According to WC, cubic antiperovskite Ba3SnO (under uniaxial strain of +1.5% in the [001] direction) has a lowest optical phonon at the zone centre (negative if imaginary) of 42.87 cm⁻¹.
At the r²SCAN+D3(BJ)-ATM level, triclinic ordered RbTe0.5Se0.5S2 in P1 (under uniaxial strain of +1.2% in the [001] direction) shows a volume of 31 Å³/atom.
According to r²SCAN+D3(BJ), trigonal TeP2 in P-3m1 (at p = 1 GPa) has a density of states within about 0.2 eV of the Fermi level of 0.175 states/eV per atom.
At the HSE06 level, RbCrVCl6 in P-31c (+1.5% biaxial strain in the (0001) plane) shows a lattice constant a of 6.412 Å, a lattice constant c of 14.64 Å, a density of 2.555 g/cm³, a mean distance to the nearest neighbour of 2.489 Å, a shortest distance from Cl to its first shell of neighbours of 2.369 Å and a longest distance from Cl to its first shell of neighbours of 2.505 Å.
At the PBEsol+SOC level, Hf2WV2Se10 in P-3m1 shows a net magnetic moment of 0.1 μB/atom.
According to HSE06, tetragonal Rb2CaCl2I2 in I4/mmm has a calculated band gap of 5.2 eV.
According to r²SCAN, hexagonal ordered TiSe1.5Te0.5 in P-6m2 has a density of states within about 0.4 eV of the Fermi level of 0.569 states/eV per atom.
According to PBEsol+DMFT, CrRuIrGa in R3m (+1% uniaxial strain along [1-100]) has a largest lasting moment of a d shell in the paramagnet of 2.481 μB and a largest instantaneous moment of a d shell of 2.900 μB.
According to LDA, orthorhombic TiSe3 in Cmcm has a formation energy of -0.9 eV/atom.
According to SOGGA, orthorhombic ordered Cd0.6Mg0.4S0.8Se0.2 in Imm2 has a hole mass (harmonic mean over directions) of 0.464 m_e.
According to HSE06, TaTi2SiC4 in P3m1 (-1.5% biaxial strain in the (10-10) plane) has a calculated band gap of 0.0 eV.
At the BEEF-vdW level, orthorhombic ordered Cd0.6Hg0.4Te in Imm2 shows a calculated band gap of 0.0 eV.